Calculated properties

r2SCAN meta-GGA run on cubic Ca2TlIn (Fm-3m, no. 225) finished: calculated energy gap = 0.00 eV
r2SCAN meta-GGA run on tetragonal LiMg4GaSi (P4/mmm, no. 123) finished: calculated energy gap = 0.00 eV
HSE06 hybrid DFT run on trigonal Mg4W3Mo3O16 (P3m1, no. 156) finished: calculated energy gap = 2.40 eV
r2SCAN+rVV10 run on trigonal NaGa3SnP4 (P3m1, no. 156) finished: calculated energy gap = 0.99 eV